Calculated properties

With DFT-r2SCAN, we obtain for cubic MgAuGa [F-43m] an energy of formation of -0.43 eV per atom.
With DFT-r2SCAN, we obtain for monoclinic Ac2MgZrO6 [P21/c] an energy of formation of -3.59 eV per atom.